Compound, System, Functional, Remark, Result
cuprite Cu2O, potassium incorporated on the copper sublattice, HSE06, -, only stable charge state q 0.00 e
"SiF4 adsorbed on Si0.5Ge0.5(100)-(2×1), with one H on each dimer atom", "coverage 0.82 per nm², intact", HSE06-D3//r2SCAN+rVV10, not checked against measurements; one random arrangement of the alloy, adsorption energy (negative if bound) -0.28 eV
the gas-phase silylation Si(CH3)3(N(CH3)2) + Si2H6 → CH3Si(CH3)2SiH3 + SiH3N(CH3)2, -, ωB97X-D3(BJ), -, "Si-Si distance (new bond in the first product) 2.33 Å; Si-Si Mayer bond order (new bond in the first product) 0.93; Si Hirshfeld charge (reaction site, first product) 0.29 e; Si-N bond length in the second product (bond formed by the reaction) 1.72 Å; second-product Mayer bond order for the newly created Si–N bond 1.11; Hirshfeld (stockholder) charge on the second product's Si atom 0.34 e"
clean Ru(0001) surface, "Cl atom (bonded to 3 Ru of the surface) of the adsorbed product of the step WCl5 → WCl4* + Cl*, surface coverage 0.99 nm⁻²", RPBE ΔSCF on r2SCAN+rVV10 geometries, not checked against measurements; the product may have lower forms, Cl 2p3/2 core-level shift (CLS) from Cl bound to H in gas-phase HCl after conversion to the vacuum scale by adding the adsorbate-free surface's work function -3.61 eV